Simulation summary

[DFT (r2SCAN)] GaN/a-Ta0.7La0.3O2.2 interface (remark: a learned potential made the glass): density of the dielectric = 7.26 g/cm³, electronic contribution to the insulator's dielectric constant = 4.11